compound & system & functional & remark & result \\
\hline
α-cristobalite SiO2(101) with a single-silanol density of 4.9 nm⁻² & reaction O-Zr(NEtMe)3* + NH2 → O-Zr(NEtMe)2(NMeCHMe)* + NH3 (hydrogen abstraction by a radical; following O-H* + Zr(NEtMe)4 → O-Zr(NEtMe)3* + HNEtMe; the grafted Zr is bonded to one O and one OH of the surface), cell area 1.63 nm² & transition-state theory on r²SCAN+rVV10 & not checked against measurements; depends by tenths of an eV on whether the radical is hydrogen-bonded; depends on whether the radical takes a hydrogen bond; the saddle may be that of another motion & log10(r/s⁻¹) per free site from the gas at 1 Torr and 100 °C 4.9; log10(r/s⁻¹) per free site from the gas at 1 Torr and 200 °C 4.6; log10(r/s⁻¹) per free site from the gas at 1 Torr and 300 °C 4.5; log10(r/s⁻¹) per free site from the gas at 1 Torr and 400 °C 4.4 \\
Ge(111) with one Br on each top Ge atom & etch step (*Ge)3GeBr + H2O(g) → (*Ge)3Ge(OH) + HBr(g) (H2O replacing Br), 1.25 nm² supercell & transition-state theory on r²SCAN+rVV10 & this method missed its lab check on barriers & log10(rate/s⁻¹) per free site, from the gas at 1 Torr and 25 °C -17.3; log10(rate/s⁻¹) per free site, from the gas at 1 Torr and 250 °C -9.4; log10(rate/s⁻¹) per free site, from the gas at 1 Torr and 600 °C -5.1; log10 of the first-order rate constant in s⁻¹ for reaction of the adsorbed reactant at 25 °C -10.7 \\
otherwise H-covered Si(001)-2×1 with rebonded SB steps & reaction In(CH3)3(g) → In(CH3)2* + CH3* (dissociative adsorption) at two neighbouring rebonded atoms at a step's foot (bare Si and bare Si), 4.73 nm² cell & transition-state theory on HSE06-D3(BJ)//r²SCAN+rVV10 & r2SCAN+rVV10 missed its lab check on barriers; a barrierless path may exist; a lower path may exist & log10(rate/s⁻¹) per free site from the gas at 1 Torr, 600 °C 4.0; log10(rate/s⁻¹) per free site from the gas at 1 Torr, 800 °C 3.7; log10(rate/s⁻¹) per free site from the gas at 1 Torr, 1000 °C 3.4; log₁₀ of the first-order rate constant for reaction from the adsorbed state, in s⁻¹, at 400 °C 9.8; log₁₀ of the first-order rate constant for reaction from the adsorbed state, in s⁻¹, at 600 °C 10.4; log₁₀ of the first-order rate constant for reaction from the adsorbed state, in s⁻¹, at 800 °C 10.8 \\